## Sc3GaN4 (No. 65), under biaxial strain of -1.5% in the (010) plane
DFT-PBEsol results
V/N: 11 A^3/atom

## SrCu2SiAs (No. 107)
DFT-HSE06 results
V/N: 18 A^3/atom